{"compound": "rhombohedral K₂TaNbO₆", "space_group": "R3m", "system": "-2.25% (0001) biaxial strain, out-of-plane dimension fixed", "method": "rev-vdW-DF2", "remark": "doubtful", "harmonic mean of the directional hole effective masses [m_0]": 1.477}
{"compound": "tetragonal PbTi₂SnO₆", "space_group": "P4mm", "method": "DFT-PBEsol", "static relative permittivity": 49.3}
{"compound": "rhombohedral Ga₃Sb₂PAs₄", "space_group": "R3m", "method": "DFT-PBE", "formation energy [eV/atom]": -0.04}
{"compound": "monoclinic Ti₄FeS₈", "space_group": "C2/m", "system": "under 5 GPa", "method": "LAK", "electronic density of states near the Fermi level (within about 0.4 eV) [states/eV per atom]": 0.423}
{"compound": "monoclinic HfSi₂N₄", "space_group": "Pm", "system": "uniaxial strain ε = -1% along [010]", "method": "DFT (LDA)", "cell volume per atom [Å^3/atom]": 11.8}
{"compound": "rock salt potassium fluoride", "method": "DFT-PBEsol", "mass density [g cm⁻³]": 2.594, "mean distance to the closest neighbouring atom [Å]": 2.649, "lattice parameter a [Å]": 5.299, "mean distance between the potassium site and the 6 closest atoms [Å]": 2.649, "experimental value": "density 2.48 g/cm³ (carobbiite), a = 5.34 Å (298 K, x-ray diffraction)"}
{"compound": "tetragonal Ta₃GeO₈", "space_group": "I-42m", "method": "DFT-PBE", "formation energy [eV/atom]": -2.29}
{"compound": "orthorhombic ScB₃N₄", "space_group": "Imm2", "system": "under 3 GPa", "method": "DFT-r2SCAN", "theoretical minimum vertical band gap [eV]": 2.246}
{"compound": "orthorhombic Na₂Bi₂O₃Se", "space_group": "Imm2", "method": "DFT-PBE", "theoretical bandgap [eV]": 1.62}
{"compound": "monoclinic Al₅BP₆", "space_group": "Cm", "method": "GFN1-xTB (tight binding)", "minimum optical phonon frequency ω_min at the Γ point (imaginary modes negative) [cm⁻¹]": 96.13}
{"compound": "tetragonal LaCuPS", "space_group": "P4/nmm", "method": "DFT-PBEsol", "theoretical bandgap [eV]": 0.00}
{"compound": "AuCu2", "space_group": "I4/mmm", "method": "PET-MAD-S 1.6 (machine-learned potential)", "cell volume per atom [Å^3/atom]": 13.5}